Formula; Symmetry; Case; Theory; Result; experiment
OsSbTe; P2_1/c, monoclinic; -; r2SCAN+rVV10; "density 10.88 g/cm³; energy above competing phases -15 meV/atom; cohesive energy 4.77 eV/atom"; density 10.96 g/cm³ (arsenopyrite type, 298 K, X-ray density)
BiTeSe4; P2/m, monoclinic; -; r2SCAN+D3; "density 6.56 g/cm³; energy above competing phases 97 meV/atom; states at Fermi level 0.51 per eV per atom"; -
HfSb; Cmcm; -; r2SCAN; "density 10.87 g/cm³; energy above competing phases -95 meV/atom; cohesive energy 5.08 eV/atom; states at Fermi level 0.57 per eV per atom"; -
MoSb2O6; P-1, triclinic; -; r2SCAN; "density 5.60 g/cm³; energy above competing phases -9 meV/atom; cohesive energy 4.81 eV/atom"; -
AlSiP3; Pnma, orthorhombic; -; r2SCAN; "density 2.76 g/cm³; energy above competing phases 12 meV/atom; cohesive energy 4.06 eV/atom"; -
Ge6SiO8; F-43m, cubic; -; r2SCAN+rVV10; "density 4.16 g/cm³; energy above competing phases 194 meV/atom; cohesive energy 5.02 eV/atom"; -
Cd15Be8ZrO24; P1, triclinic; -; r2SCAN; "density 6.36 g/cm³; energy above competing phases 121 meV/atom; cohesive energy 4.35 eV/atom; states at Fermi level 0.06 per eV per atom"; -
SrLa2Cu6; P6/mmm, hexagonal; -; r2SCAN; "density 6.49 g/cm³; energy above competing phases 19 meV/atom; cohesive energy 3.81 eV/atom; states at Fermi level 0.60 per eV per atom"; -
Ti3ReRh2; P-3m1, trigonal; -; r2SCAN; "density 10.05 g/cm³; energy above competing phases 29 meV/atom; cohesive energy 6.16 eV/atom; states at Fermi level 0.86 per eV per atom"; -
InWO4; P-1; -; PBEsol; "density 8.42 g/cm³; energy above competing phases 72 meV/atom"; -
MgGeTeO6; P4_2nm, tetragonal; -; r2SCAN; "density 5.75 g/cm³; energy above competing phases 6 meV/atom; cohesive energy 4.55 eV/atom"; -
LiIrCu; C2/m, monoclinic; -; r2SCAN; "density 11.55 g/cm³; energy above competing phases 42 meV/atom; cohesive energy 4.34 eV/atom; states at Fermi level 0.50 per eV per atom"; -
Sr2TmTaO6; P2_1/c, monoclinic; -; r2SCAN; "density 7.46 g/cm³; energy above competing phases -58 meV/atom"; -
Rb3Au3In; C2/m; -; r2SCAN; "density 6.86 g/cm³; energy above competing phases 21 meV/atom; cohesive energy 2.45 eV/atom; states at Fermi level 0.32 per eV per atom"; -
MgNb2O6; P21/c; -; r2SCAN; "density 4.94 g/cm³; energy above competing phases 85 meV/atom; cohesive energy 6.42 eV/atom"; MgNb2O6 (magnocolumbite, Pbcn): density 4.99 g/cm³
antifluorite Rb2S; Fm-3m; -; r2SCAN+rVV10; "density 2.95 g/cm³; energy above competing phases -423 meV/atom; cohesive energy 2.81 eV/atom"; density 2.99 g/cm³ (fluorite, X-ray), cohesive energy 2.75 eV per atom (heats of formation)
B2 ScAu; -; -; r2SCAN; "density 10.37 g/cm³; energy above competing phases -51 meV/atom; cohesive energy 4.58 eV/atom; states at Fermi level 0.59 per eV per atom"; -
Fe4Pt5Zn; P4/mmm, tetragonal; -; r2SCAN; "density 15.05 g/cm³; energy above competing phases 4 meV/atom; cohesive energy 5.25 eV/atom; states at Fermi level 0.54 per eV per atom"; -
Tl3BS3; P2_1/m, monoclinic; -; r2SCAN+rVV10; "density 6.92 g/cm³; energy above competing phases -13 meV/atom; cohesive energy 3.74 eV/atom"; -
CsK3; P6_3/mmc, hexagonal; -; r2SCAN+rVV10; "density 1.22 g/cm³; cohesive energy 0.88 eV/atom; states at Fermi level 0.74 per eV per atom"; -
CaCu2Si2; I4/mmm, tetragonal; -; r2SCAN; "density 4.63 g/cm³; energy above competing phases -35 meV/atom; cohesive energy 4.28 eV/atom; states at Fermi level 0.29 per eV per atom"; -
Tm3Sb; P4_2/n, tetragonal; -; r2SCAN; "density 9.28 g/cm³; states at Fermi level 0.78 per eV per atom"; -
NdZrIr; P4/nmm, tetragonal; -; r2SCAN; "density 9.74 g/cm³; energy above competing phases -28 meV/atom; states at Fermi level 1.04 per eV per atom"; -
LaNiRhIn; Pmma, orthorhombic; -; r2SCAN; "density 8.46 g/cm³; energy above competing phases 30 meV/atom; states at Fermi level 0.67 per eV per atom"; -
HfO2; Cc, monoclinic; no spin; r2SCAN; "density 10.28 g/cm³; cohesive energy 7.79 eV/atom"; HfO2 (phase not stated): density 10.108 g/cm³ (X-ray diffraction), cohesive energy 7.815 eV per atom (heats of formation)
La4Ni3Zn; Pmm2, orthorhombic; -; r2SCAN; "density 6.90 g/cm³; energy above competing phases 21 meV/atom; cohesive energy 4.16 eV/atom; states at Fermi level 0.90 per eV per atom"; -
La5CuBi3; P6_3/mcm, hexagonal; -; PBEsol; "density 8.52 g/cm³; energy above competing phases 6 meV/atom; states at Fermi level 1.23 per eV per atom"; -
TlCo3S3; P63/m; no spin; r2SCAN; "density 6.45 g/cm³; cohesive energy 3.81 eV/atom; states at Fermi level 1.222 per eV per atom"; -
MgAu2; I4/mmm, tetragonal; -; r2SCAN; "density 13.17 g/cm³; energy above competing phases 8 meV/atom; cohesive energy 3.32 eV/atom; states at Fermi level 0.29 per eV per atom"; -
AgBi3; Cmcm, orthorhombic; -; rev-vdW-DF2; "density 10.66 g/cm³; energy above competing phases 100 meV/atom; states at Fermi level 0.50 per eV per atom"; -
Ba6Sc2Ga4O15; Cc, monoclinic; -; r2SCAN; "density 5.79 g/cm³; energy above competing phases 84 meV/atom; cohesive energy 5.55 eV/atom"; -
In3AlP4; P-43m, cubic; -; r2SCAN; "density 4.24 g/cm³; energy above competing phases 9 meV/atom; cohesive energy 3.51 eV/atom"; -